PET-OMat-S (machine-learned potential) run on CuPdCo8Ni [Cm] finished: VRH shear modulus G = 81.60 GPa, VRH Young's modulus = 212.6 GPa, highest Γ-point phonon frequency of the simulation cell = 260.9 cm⁻¹, formation energy referenced to the C2/m phases of Pd2Co8Ni and Cu2Co8Ni = -3.508 meV/atom, ν_VRH = 0.302, v_L (polycrystal) = 5.573 km s⁻¹
MACE-MPA-0+D3(BJ) (machine-learned potential) run on SiTe [Cmc2_1] finished: VRH shear modulus G = 15.92 GPa, VRH Young's modulus = 40.18 GPa, ν_VRH = 0.262
PET-OMat-S (machine-learned potential) run on Zr2MoGe2 [P4/mbm] finished: VRH shear modulus G = 91.91 GPa, VRH Young's modulus = 228.1 GPa, elastic stiffness coefficient c11 = 264.8 GPa, elastic stiffness coefficient c12 = 111.4 GPa, elastic stiffness coefficient c13 = 88.81 GPa, elastic stiffness coefficient c33 = 222.1 GPa
MEAM (force field) run on FeMn2CoNi8 [P-31m] finished: VRH shear modulus G = 78.40 GPa, VRH Young's modulus = 205.2 GPa, elastic stiffness coefficient c11 = 293.6 GPa, elastic stiffness coefficient c12 = 138.5 GPa, elastic stiffness coefficient c13 = 107.3 GPa, elastic stiffness coefficient c33 = 313.5 GPa
HSE06 run on NaCl-type BaTe finished: VRH shear modulus G = 17.66 GPa, VRH Young's modulus = 44.35 GPa, elastic stiffness coefficient c11 = 70.93 GPa, elastic stiffness coefficient c12 = 9.88 GPa, elastic stiffness coefficient c44 = 12.04 GPa, ν_VRH = 0.256
MACE-MPA-0 (machine-learned potential) run on WMoGeSi3 [Cmcm] finished: VRH shear modulus G = 171.9 GPa, VRH Young's modulus = 418.2 GPa, ν_VRH = 0.217, v_L (polycrystal) = 7.403 km s⁻¹, aggregate shear-wave velocity V_S = 4.452 km s⁻¹, θ_D from elastic constants = 609.2 K
PBEsol run on Ca6AuSb2 [P-62m] finished: VRH shear modulus G = 24.90 GPa, VRH Young's modulus = 61.80 GPa, elastic stiffness coefficient c11 = 70.92 GPa, elastic stiffness coefficient c12 = 24.83 GPa, elastic stiffness coefficient c13 = 25.55 GPa, elastic stiffness coefficient c33 = 64.44 GPa
SevenNet-0 (machine-learned potential) run on Ca8Y [I4/mmm] finished: VRH shear modulus G = 7.34 GPa, VRH Young's modulus = 19.39 GPa, elastic stiffness coefficient c11 = 29.22 GPa, elastic stiffness coefficient c12 = 10.08 GPa, elastic stiffness coefficient c13 = 14.67 GPa, elastic stiffness coefficient c33 = 24.63 GPa
r2SCAN run on YAsS [Pnma] finished: VRH shear modulus G = 59.79 GPa, VRH Young's modulus = 146.2 GPa, ν_VRH = 0.223, v_L (polycrystal) = 5.681 km s⁻¹, aggregate shear-wave velocity V_S = 3.394 km s⁻¹, θ_D from elastic constants = 406.0 K
PET-OMat-S (machine-learned potential) run on Cs2GeBr4ClI [I4mm] finished: VRH shear modulus G = 3.59 GPa, VRH Young's modulus = 9.24 GPa, elastic stiffness coefficient c11 = 13.09 GPa, elastic stiffness coefficient c12 = 3.40 GPa, elastic stiffness coefficient c13 = 5.54 GPa, elastic stiffness coefficient c33 = 10.56 GPa
Stillinger-Weber (force field) run on Zn4Se2STe [I-42m] finished: VRH shear modulus G = 33.50 GPa, VRH Young's modulus = 87.62 GPa, elastic stiffness coefficient c11 = 109.3 GPa, elastic stiffness coefficient c12 = 55.89 GPa, elastic stiffness coefficient c13 = 60.21 GPa, elastic stiffness coefficient c33 = 113.5 GPa
MACE-MPA-0 (machine-learned potential) run on Fe2Rh3Cu [P-3m1] finished: VRH shear modulus G = 63.04 GPa, VRH Young's modulus = 170.5 GPa, elastic stiffness coefficient c11 = 313.5 GPa, elastic stiffness coefficient c12 = 146.5 GPa, elastic stiffness coefficient c13 = 115.8 GPa, elastic stiffness coefficient c33 = 347.9 GPa
PET-MAD-S 1.6 (machine-learned potential) run on In4AlPAs4 [I-4m2] finished: VRH shear modulus G = 28.70 GPa, VRH Young's modulus = 74.34 GPa, elastic stiffness coefficient c11 = 104.4 GPa, elastic stiffness coefficient c12 = 28.22 GPa, elastic stiffness coefficient c13 = 48.19 GPa, elastic stiffness coefficient c33 = 85.66 GPa
PET-OMat-S (machine-learned potential) run on MnNiZn4Cd2 [P4/mmm] finished: VRH shear modulus G = 27.58 GPa, VRH Young's modulus = 72.90 GPa, elastic stiffness coefficient c11 = 125.9 GPa, elastic stiffness coefficient c12 = 25.24 GPa, elastic stiffness coefficient c13 = 57.09 GPa, elastic stiffness coefficient c33 = 83.78 GPa
MACE-MPA-0+D3(BJ) (machine-learned potential) run on Sr4BiTe2Br [I4/mmm] finished: VRH shear modulus G = 20.31 GPa, VRH Young's modulus = 51.31 GPa, elastic stiffness coefficient c11 = 85.53 GPa, elastic stiffness coefficient c12 = 13.57 GPa, elastic stiffness coefficient c13 = 14.82 GPa, elastic stiffness coefficient c33 = 69.26 GPa
PET-MAD-S 1.6 (machine-learned potential) run on Mg2Sc2RhAg3 [I4/mmm] finished: VRH shear modulus G = 32.61 GPa, VRH Young's modulus = 86.43 GPa, highest Γ-point phonon frequency of the simulation cell = 293.1 cm⁻¹, formation energy referenced to the P4/mmm phases of Sc4RhAg3 and Mg4RhAg3 = -16.85 meV/atom, ν_VRH = 0.325, v_L (polycrystal) = 4.405 km s⁻¹